crystal; symmetry; case; functional; interchain binding energy (HSE06+TS) [meV/Å]
TeBr; C2/m, no. 12; scheme: MBD, parts: chains; HSE06+TS (on r²SCAN+rVV10's structures); 147